*CH3C(O)2CHC(O)O + *O → *CH3C(O)2CC(O)O + *OH on Rh(100) was studied in rev-vdW-DF2 (remark: not checked against measurements), where its surface reaction energy ΔE, each adsorbate in its own cell equals 0.09 eV.
Within PBEsol on HSE06 geometries, Al on Si's site next to Se on Si's site in diamond cubic Si (space group Fd-3m) (charge 0, spin 1/2, about C3v symmetry, nucleus: Se with 3 Si at 2.50 to 2.51 Å and 1 Al at 2.55 Å, part of the defect, 2.5 Å from the atom with the most spin) (remark: probably depends on the cell's size; the isotropic part lacks core polarization; in a test radical the isotropic part was over 25% off the all-electron value) is found to have an isotropic ⁷⁷Se hyperfine coupling constant of 1048 MHz and a ⁷⁷Se anisotropic HFCC A_dip (A∥ = A_iso + 2A_dip) of 8.60 MHz.